## ordered SnS<sub>1.4</sub>Se<sub>0.6</sub> (P3m1)
DFT-r2SCAN results
remark: doubtful: it includes the strain energy of another functional's geometry
E<sub>form</sub>: -0.5 eV/atom

## ordered Na<sub>2</sub>Se<sub>2.5</sub>S<sub>0.5</sub> (Cm)
DFT-PBEsol results
E<sub>form</sub>: -0.6 eV/atom

## Sr2S3 (I41md)
DFT-PBEsol results
E<sub>form</sub>: -1.7 eV/atom

## ordered Ta<sub>0.75</sub>Nb<sub>0.25</sub>P (C2)
DFT-PBEsol results
E<sub>form</sub>: -1.0 eV/atom

## Nb2SbO7F (Amm2)
SevenNet-0 (machine-learned potential) results
E<sub>form</sub>: -2.2 eV/atom

## Pt1 Se2 Te2 Ti1 (Pm)
r2SCAN+D3(BJ) results
E<sub>form</sub>: -0.7 eV/atom

## Ag1 Co2 Ta1 (P4/mmm)
SCAN results
remark: doubtful: it includes the strain energy of another functional's geometry
E<sub>form</sub>: 0.2 eV/atom

## ordered ZnSe<sub>0.25</sub>Te<sub>0.125</sub>S<sub>0.625</sub> (Pm)
PET-MAD-S 1.6 (machine-learned potential) results
E<sub>form</sub>: -0.9 eV/atom